DFT results

| compound | symmetry | system | theory | remark | result |
|---|---|---|---|---|---|
| clean monoclinic ZrO₂(1̄11) slab | - | Cl atom (in Cl3Si; bonded to Si, and to Zr of the surface; Cl-Si 2.26 Å, Cl-surface Zr 2.66 Å) of the adsorbed product of the step SiCl3* → SiCl2* + Cl* (earlier: Si2Cl6 dissociates at its bond to SiCl3; SiCl3 = trichlorosilyl), adsorbed at a surface density of 0.75 × 10¹⁴ per cm² | r2SCAN+rVV10 | the product may have lower forms | z − z(top heavy atom of the adsorbate-free surface) 1.3 Å |
| TaN | P-62m | Cd on Ta's site, the lowest of the inequivalent sites | r2SCAN meta-GGA | - | Bader charge on Cd 0.73 e; μ(Cd) 0 μB; trace of the relaxation volume tensor 3.0 Å³; d_min(Cd-N) 2.20 Å |
| the reaction Ir(C2H4)2(Cp)* → Ir(C2H4)2* + (Cp)* on Ir(211) | - | - | harmonic transition-state theory on RPBE//rev-vdW-DF2 | the saddle has no imaginary mode on a rigid slab; it probably has a faster way to split | log10 of the reverse rate coefficient in s⁻¹ per surface site at 300 °C, for unit coverages of the reacting species 3.9; log10 of the reactive uptake coefficient per gas-surface collision at T = 300 °C 0.0 |
| alpha-cristobalite SiO₂ (101) surface carrying 4.9 × 10¹⁴ single silanols/cm² | - | band of the C-C stretch of CH bonded to two C and Hf (mixed with the bend of CH bonded to two C and Hf; C-C stretch of CH3 bonded to C; the highest in wavenumber of 3 such; 2 modes per cell) at the reacting site after the step O-H* + Hf(MeCp)2Me(OMe) → O-Hf(MeCp)2Me* + MeOH, cell area 1.6 nm² | r2SCAN+rVV10 | the product may have lower forms | average interatomic distance in the bonds that stretch 1.418 Å; longitudinal interatomic force constant (Cartesian IFC) of the bond 28.4 eV/Å²; participation of the named motion in the band 43 % |
| bilayer of GaSe-type Ga2SeTe (Se-Ga-Ga-Te from the bottom) in AbbA AbbA stacking | - | site letters run upward through the stack, cations lowercase and anions uppercase | HSE06-D3(BJ) on r2SCAN+rVV10 geometries | not checked against measurements | potential step (top vacuum minus bottom vacuum) 691.7 mV |
| diamond (C) | - | Sn-vacancy complex (Sn(C)–V(C)), charge -1, spin 1/2, about C2h symmetry, nucleus: C with 4 C at 1.54 to 1.55 Å, 2.41 Å from the atom with the most spin, mean of 4 alike | PBEsol on HSE06 geometries | not a gapped ground state in this method | A_iso(¹³C) 7.94 MHz; axial component b of the carbon-13 hyperfine tensor (A∥ = a + 2b) 1.40 MHz; atomic spin population (Voronoi partitioning) 0.010 electrons |
| hexagonal La₂O₃ | No. 164 | La-site Co (Co(La)), charge +2, spin 3, about Cs symmetry, nucleus: La with 7 O at 2.32 to 2.77 Å, 3.39 Å from the atom with the most spin | HSE06 hybrid DFT | a lower, rearranged state exists | atomic spin population (Voronoi partitioning) -0.001 electrons; PAW-sphere s spin population of the atom 0.001 electrons; p contribution to the site's PAW-sphere spin magnetisation 0.003 electrons; integrated d spin density inside the atomic PAW sphere -0.003 electrons |
| amorphous In-Ga-Zn oxide (In:Ga:Zn = 2:3:1) | - | Ga atom (bonded to 4 O; 3.86 Å from the defect) at an O vacancy (charge +2; the missing O was bonded to 1 In and 2 Ga; nearest metals Ga at 2.0 Å, In at 2.0 Å, Ga at 3.0 Å, Ga at 3.1 Å and Ga at 3.5 Å) | HSE06 on r2SCAN geometries | such values missed their lab check; a learned potential made the glass | C_Q(⁷¹Ga) 27.8 MHz |